Computed values

Calculations on BaMnP₂Se₈ (P3̄) with HISS (remark: doubtful: the gap is so narrow that the bands may be crossed or inverted) yield a calculated bandgap of 0.10 eV.
Calculations on the TaPt(001) surface (Pmma) (film thickness 5.0 Å) with DFT-HSE06 yield a calculated bandgap of 0.00 eV. As measured, bulk TaPt (phase not stated) has a band gap of 0 eV (a metal, no gap).
With HISS, we obtain for Li₂BaSrSb₂ (P3̄m1) a calculated bandgap of 1.38 eV.
Calculations on the (100) surface of Pd8SbP2 (C2/m) (3.5 Å film) with HSEsol yield a calculated bandgap of 0.00 eV.
With r2SCAN+rVV10, we obtain for ZnBi2O4 (C2/m) a calculated bandgap of 2.15 eV.
Calculations on a film, in (010) orientation, of Ag₂Cu₂TeO₆ (~9 Å thick, indexed on the ordered crystal's axes) with DFT-HSE06 (remark: not the ground state; doubtful) yield a calculated bandgap of 1.69 eV.
With DFT-r2SCAN, we obtain for Ru4Ir3RhCo6 (Pm) a calculated bandgap of 0.00 eV.
With DFT-HSE06, we obtain for the Zr₃RhCo₂Ga₃(101̄0) surface (P6̄2m) (film thickness 12.0 Å) a calculated bandgap of 0.00 eV.
Calculations on the InAl₅As₆(100) surface (C2) (film thickness 12.2 Å) with HSEsol yield a calculated bandgap of 1.66 eV.
Calculations on the RbCrSe₂(112̄0) surface (R3m) (film thickness 7.6 Å) with DFT-HSE06 yield a calculated bandgap of 1.14 eV.
With HISS, we obtain for the TiNbGe(100) surface (P4/nmm) (film thickness 10.8 Å) a calculated bandgap of 0.00 eV.
Calculations on Nb7Rh6 (R-3m) with EV93 yield a calculated bandgap of 0.00 eV.
With SCAN+rVV10, we obtain for the (100) surface of BaAuNiSn2 (P4/nmm) (9.4 Å film) a calculated bandgap of 0.00 eV.
With DFT-HSE06, we obtain for the (101) surface of Sr3Al2O6 (I4/mmm) (7.4 Å film) a calculated bandgap of 3.77 eV. Measurements on bulk Sr3Al2O6 (Pa-3) find a band gap of 6.3 eV.
With optB86b-vdW, we obtain for Y₃GaSe₆ (Cmc2₁) a calculated bandgap of 1.49 eV.
Calculations on a two-dimensional structure of Cr₂Se₂ClI (Pmm2) (1L nanosheet) with revTPSS yield a calculated bandgap of 0.33 eV.
With PBEsol+DMFT, we obtain for the (110) surface of VMn2Co (Fm-3m) (6.0 Å film) a calculated bandgap of 0.00 eV.
Calculations on Cs2YbBr4 (I4/mmm) with DFT-PBEsol (remark: 4f levels left out) yield a calculated bandgap of 4.36 eV.
With HSE03, we obtain for CoCuAl (P21/m) a calculated bandgap of 0.00 eV.
With DFT-PBEsol, we obtain for NbFe₂In (Fm3̄m) a calculated bandgap of 0.00 eV.
With DFT-PBEsol, we obtain for the (010) surface of Fe3Al2 (Fdd2) (9.2 Å film) a calculated bandgap of 0.00 eV.
With PBEsol+SOC, we obtain for TmAu₂ (I4/mmm) a calculated bandgap of 0.00 eV.
With HISS, we obtain for LaZr₂Sn (Cmcm) a calculated bandgap of 0.00 eV.
Calculations on the Ag₄Cu₃Al(112̄0) surface (R3m) (film thickness 5.6 Å) with SG4 yield a calculated bandgap of 0.00 eV.